* TaNb5N6 in P-62m, #189, (0001) in-plane biaxial strain of +1.6%: r2SCAN meta-GGA density of states within about 0.4 eV of the Fermi energy 0.195 states/eV per atom